Calculated properties

CaNd2NS2 (space group P-3m1) | r²SCAN, for the best-conducting or the mean polarisation | photon energy for an interband contribution of 1 to the imaginary permittivity (light polarized along the best-conducting direction or polarization-averaged): 1.02 eV
Na4Cu2TiSnO8 (space group P-1) | r²SCAN+U, with HSE06's ε∞ | highest zone-centre vibrational frequency including the LO shift: 655 cm-1 | birefringence in the static limit: 1.75
NiVO3 (nickel vanadium oxide) (space group P-1), double counting: following, bands: r2scan, kelvin: 600, wavelength: 633 | r²SCAN+DMFT at 600 K with no U on the anions, paramagnetic, from the conductivity under 0.5 eV (remark: as a metal, which may be false) | plasma energy ħω_p from σ1(ω) below 0.5 eV in dynamical mean-field theory: 1.45 eV
GaAl3As4 (gallium aluminum arsenide) (space group P-4m2) | Boltzmann equation in r²SCAN | fraction of the phonon thermal conductivity carried by interband tunneling at 300 K (r2SCAN BTE): 0.13 % | lattice thermal conductivity anisotropy ratio κ_max/κ_min at 300 K (BTE, r2SCAN): 1.32 | lowest directional κL at 300 K (r2SCAN, phonon BTE): 39.10 W/(m·K) | r2SCAN Boltzmann-equation mean phonon linewidth relative to frequency at 300 K: 0.30 % | average lattice thermal conductivity at 300 K (r2SCAN): 47.5 W/(m·K)
TiAl5 intermetallic (space group Cmmm), (021)-oriented surface | DFT-r2SCAN | workfunction: 4.23 eV
ScZrN (scandium zirconium nitride) (space group P-6m2) | r²SCAN+rVV10, for the best-conducting or the mean polarisation (remark: above a zero of ε1 at 0.35 eV that is too damped to count) | lowest plasmon energy (best-conducting or mean polarization): 14.04 eV
TiSe2 (titanium selenide) (space group R-3m) | r²SCAN+D4 | crystal density: 4.65 g/cm³ | E_hull (compound itself excluded from the hull): 24 meV/atom | total DOS at the Fermi energy: 0.18 per eV per atom [expt.: TiSe2 (hexagonal, P-3m1): density = 5.26 g/cm³]
Tl3VO4 (thallium vanadium oxide) (space group P63) | DD-r²SCANH with spin-orbit coupling | calculated Eg: 3.76 eV
Co2Ge3Te3 (space group R3) | a learned potential, on a structure that the potential relaxed and DFT didn't | V_MLIP (MLIP-relaxed geometry, not DFT-relaxed): 22.62 Å³/atom | E_f (MLIP energy and geometry, not DFT-relaxed): 0.132 eV atom⁻¹ | MLP-predicted formation energy with respect to competing phases for a structure relaxed by the MLP only, without DFT: 375 meV/atom
Ba5Zr2Ti2WN10 (space group P4), wavelength: 1550, thickness: 10 | r²SCAN+rVV10 | colour coordinate b*: -9 | C* (CIE L*C*h): 10 | integrated solar absorptance A_sol of an optically flat surface: 76 % | luminous transmittance in daylight (10 nm film): 81 % | hyperbolic bandwidth: 0.00 eV | 1550 nm reflectivity contrast between light polarizations: 50 points
LiBSe2 (space group I-42d), temperature: 300 | r²SCAN+rVV10 | r2SCAN Boltzmann-transport lattice thermal conductivity κl along the best-conducting direction at 300 K: 11.24 W/(m·K) | r2SCAN-BTE orientationally averaged lattice thermal conductivity at 300 K in the isotopically pure limit: 10.93 W/(m·K) | r2SCAN BTE 4ph share of heat-carrying phonon scattering at T = 300 K: 7.0 % | phonon mean-free-path at a normalised accumulated thermal conductivity of 0.5 at 300 K (Peierls–Boltzmann equation, r²SCAN): 68.2 nm | r2SCAN-BTE κl ∥ a at 300 K: 10.03 W/(m·K) | κph(300 K) parallel to b from the Peierls–Boltzmann equation at the r²SCAN level: 10.03 W/(m·K)
In3Ga4Sb3Te6 (space group F222), wavelength: 850, thickness: 800, diameter: 10, bias: 2.8, gap: HSE06, bands: hse06 | HSE06, with r²SCAN's spin-orbit correction | calculated photodiode band gap: 0.71 eV
BePO2N (space group Cc), (010)-oriented surface | DFT-r2SCAN | ionisation energy: 7.32 eV
RuSb4 (space group P21/c) | r²SCAN+rVV10 | crystal density: 7.80 g/cm³ | E_hull (compound itself excluded from the hull): 185 meV/atom | atomisation energy per atom: 3.57 eV atom⁻¹ | total DOS at the Fermi energy: 0.54 per eV per atom
SrAlO3 (strontium aluminum oxide) (space group Pm-3m) | r²SCAN, from the Fermi surface | directionally averaged Drude plasma energy: 3.02 eV
Co2Sn3Se3 (cobalt tin selenide) (space group R-3) | DFT-r2SCAN | magnetic moment: 0.00 μB/atom
orthorhombic ZnGeN2 (space group Pna21), temperature: 300 | DFT-r2SCAN | r2SCAN Boltzmann-transport lattice thermal conductivity κl along the best-conducting direction at 300 K: 66.59 W/(m·K) | r2SCAN-BTE orientationally averaged lattice thermal conductivity at 300 K in the isotopically pure limit: 68.76 W/(m·K) | r2SCAN BTE 4ph share of heat-carrying phonon scattering at T = 300 K: 3.7 % | phonon mean-free-path at a normalised accumulated thermal conductivity of 0.5 at 300 K (Peierls–Boltzmann equation, r²SCAN): 454.4 nm | r2SCAN-BTE κl ∥ a at 300 K: 61.69 W/(m·K) | κph(300 K) parallel to b from the Peierls–Boltzmann equation at the r²SCAN level: 62.94 W/(m·K)
AcN (actinium nitride) (space group P63mc), temperature: 300 | Boltzmann equation in r²SCAN | lattice thermal conductivity (κxx + κyy + κzz)/3 at 300 K (r2SCAN, BTE): 26.39 W/(m·K) | lowest directional κL at 300 K (r2SCAN, phonon BTE): 23.77 W/(m·K) | lattice thermal conductivity anisotropy ratio κ_max/κ_min at 300 K (BTE, r2SCAN): 1.33 | r2SCAN Boltzmann-equation mean phonon linewidth relative to frequency at 300 K: 0.70 % | fraction of the phonon thermal conductivity carried by interband tunneling at 300 K (r2SCAN BTE): 0.00 %
AuSi2P3 (space group Cc) | HSEsol | volume per atom: 18.7 Å³/atom
SrTa2O6 (space group P-31m) | DFT-r2SCAN | ΔEf: -3.26 eV atom⁻¹
TiTa10Nb3C7 (titanium tantalum niobium carbide) (space group P3m1) | DFT-r2SCAN | volume per atom: 13.8 Å³/atom
Mn2FeC (space group P21/c), (10-4) surface | DFT-r2SCAN | workfunction: 4.71 eV
PdS2 (space group P21/c), temperature: 600, bands: hse06, carriers: electrons, doping: 19 | strained cells' stresses (r²SCAN+rVV10) | longitudinal modulus CL as entered in AMSET: 82 GPa
Cs2ReN3 (cesium rhenium nitride) (space group Cc) | DFT-r2SCAN | volume per atom: 23.9 Å³/atom
Zr3TiTa16N24 (zirconium titanium tantalum nitride) (space group P312), (11-20)-oriented surface | DFT-r2SCAN | γ_surf: 2.42 J m⁻²
BeGeSb2 (space group I-42d) | r²SCAN+rVV10 | ΔEf: 0.02 eV atom⁻¹
LiZr2Rh2AgSn2 (space group R3m) | r²SCAN+rVV10 | magnetic moment: 0.00 μB/atom
Pd2CuZn2Al intermetallic (space group Pmc21) | DFT-r2SCAN | volume per atom: 13.6 Å³/atom
Mg2Ga2(CN2)5 (space group P1) | r²SCANh | ΔEf: -0.32 eV atom⁻¹
Sc2O2Se (space group P-3m1) | r²SCAN+rVV10 | bulk modulus K: 141 GPa
HgZnSiO4 (space group I-4) | DFT-r2SCAN | modulus of rigidity (G): 24 GPa | E: 66 GPa
Li3Pd2CuH9 (lithium palladium copper hydride) (space group P-3m1) | DFT-r2SCAN | magnetic moment: 0.00 μB/atom